Simulation summary

Crystal	Space group	System	Functional	Remark	Result	expt.
BaAl(BO3)F2	P-62c	La on Ba's site	r2SCAN with HSE06 band edges	further charges may be stable	transition level above valence band (+1/-1) 7.13 eV; transition level below conduction band (+1/-1) 1.17 eV; transition level above valence band (-1/-3) 7.84 eV; transition level below conduction band (-1/-3) 0.47 eV	-
Hf3N4	C2/m	nitrogen interstitial	r2SCAN with HSE06 band edges	further charges may be stable	transition level above valence band (+3/+2) 0.34 eV	-
LaVO4	P21/c	V vacancy	r2SCAN with HSE06 band edges	-	transition level above valence band (+2/+1) 2.17 eV; transition level above valence band (+1/0) 2.32 eV	-
chalcopyrite ZnGeAs2	-	hydrogen interstitial	HSE	-	transition level above valence band (+1/-1) 0.81 eV; transition level below conduction band (+1/-1) 0.22 eV	-
skutterudite IrAs3	-	nitrogen substitutional on arsenic	HSE	-	transition level above valence band (-1/-2) 0.27 eV; transition level below conduction band (-1/-2) 0.49 eV	-
BiSiSe3	R-3	bromine substitutional on selenium	HSE	-	transition level above valence band (+1/-1) 0.84 eV; transition level below conduction band (+1/-1) 0.46 eV	-
AgCuGa2Te2Se2	C2	tellurium vacancy defect	HSE	-	transition level above valence band (-1/-2) 0.98 eV; transition level below conduction band (-1/-2) 0.22 eV	-
tetragonal BiOCl	P4/nmm	oxygen interstitial	r2SCAN+rVV10 with HSE06 band edges	-	transition level above valence band (+2/+1) 0.05 eV	-
Cu2ZrTe3	C2/m	Te vacancy, site 4i at 0.42 0 0.64	HSE	further charges may be stable	transition level above valence band (+2/+1) 0.02 eV; transition level below conduction band (+2/+1) 0.28 eV	-
monoclinic Ga2O3	-	carbon interstitial	r2SCAN with HSE06 band edges	-	transition level above valence band (+4/+2) 2.13 eV; transition level below conduction band (+4/+2) 2.05 eV	-
TaPtGa	F-43m	C on Ga's site	HSE	further charges may be stable	transition level above valence band (+1/-2) 0.99 eV; transition level below conduction band (+1/-2) 0.64 eV; transition level above valence band (-2/-3) 1.03 eV; transition level below conduction band (-2/-3) 0.60 eV	-
Cu2MoSe4	P-42m	samarium substitutional on copper	HSE	further charges may be stable; 4f levels left out	transition level above valence band (+1/0) 1.11 eV; transition level below conduction band (+1/0) 0.24 eV	-
Sr4Nb2O9	P63/m	tungsten substitutional on niobium	r2SCAN with HSE06 band edges	-	transition level above valence band (+1/0) 4.11 eV; transition level below conduction band (+1/0) 1.31 eV; transition level above valence band (0/-1) 4.46 eV; transition level below conduction band (0/-1) 0.96 eV	-
diamond cubic Si	Fd-3m	interstitial Mn	HSE	-	transition level above valence band (+2/+1) 0.40 eV; transition level below conduction band (+2/+1) 0.75 eV; transition level above valence band (+1/0) 0.95 eV; transition level below conduction band (+1/0) 0.19 eV	Si (Fd-3m): defect level above the valence band 0.25 eV (for Mn, double donor (+/++), interstitial), defect level above the valence band 0.26 eV (for Mn, donor, ++/+, interstitial), defect level above the valence band 0.75 eV (for Mn, donor (0/+), interstitial), defect level below the conduction band 0.46 eV (for Mn, interstitial Mn, donor, 0/+ transition)
Rb2NaAl6F21	C2	Nd on Na's site	r2SCAN with HSE06 band edges	further charges may be stable; By its imaginary polar vibration the perfect crystal would distort at 0 K, and these numbers are for the undistorted form; 4f levels left out	transition level above valence band (+1/0) 9.19 eV; transition level below conduction band (+1/0) 0.37 eV	-
tungstenite (WS2)	P63/mmc	zirconium substitutional on tungsten	HSE	this method failed its lab check on such levels	transition level above valence band (0/-1) 0.23 eV	-
CaSc2O4	Cmcm	interstitial O	r2SCAN with HSE06 band edges	-	transition level above valence band (+2/+1) 0.05 eV	-
ordered Hf0.5Zr0.5O2	P21	antimony substitutional on zirconium	DD-RSH-CAM	-	transition level above valence band (+1/-1) 4.00 eV; transition level below conduction band (+1/-1) 2.76 eV	-
monoclinic ZrO2	P21/c	N on O's site next to Sr on Zr's site	r²SCAN	N_O–Sr_Zr(+5) may not be converged	transition level above valence band (+5/+3) -0.37 eV	-
SrBi6O4(PO4)4	P-1	Sr on Bi's site, site 2i at 0.44 0.79 0.08	DD-RSH-CAM	-	transition level above valence band (0/-1) 1.35 eV; transition level below conduction band (0/-1) 4.69 eV	-
Ba2Si	Pnma	Al on Si's site	HSE	-	transition level above valence band (0/-1) 0.25 eV; transition level below conduction band (0/-1) 0.05 eV	-
rhombohedral perovskite LaAlO3	-	magnesium–strontium defect pair (Mg(Al)–Sr(La))	HSE	the host may rearrange around Mg_Al–Sr_La(+2); the host may rearrange around Mg_Al–Sr_La(+1); a level of Mg_Al–Sr_La may be missing	transition level above valence band (+2/+1) 0.12 eV; transition level below conduction band (+2/+1) 5.34 eV	-
Ag2BeGeSe4	I-4	Se on Ge's site	HSE	-	transition level above valence band (+1/0) 0.34 eV; transition level below conduction band (+1/0) 1.36 eV; transition level above valence band (0/-1) 1.27 eV; transition level below conduction band (0/-1) 0.43 eV; transition level above valence band (-1/-2) 1.51 eV; transition level below conduction band (-1/-2) 0.18 eV	-
fergusonite LaNbO4	-	niobium interstitial	r2SCAN with HSE06 band edges	-	transition level above valence band (+5/+4) 2.59 eV; transition level below conduction band (+5/+4) 2.78 eV; transition level above valence band (+4/+3) 2.86 eV; transition level below conduction band (+4/+3) 2.51 eV; transition level above valence band (+3/+2) 3.40 eV; transition level below conduction band (+3/+2) 1.97 eV	-